[DFT-PBEsol] Sc2TiPd [No. 123], with the lattice vectors of Sc2ZrPd: polycrystalline shear modulus in the Voigt-Reuss-Hill approximation = 36.62 GPa, isotropic Young's modulus in the Voigt–Reuss–Hill (VRH) scheme = 93.69 GPa, second-order elastic constant C11 = 127.7 GPa, second-order elastic constant C12 = 42.24 GPa, second-order elastic constant C13 = 54.52 GPa, second-order elastic constant C33 = 86.05 GPa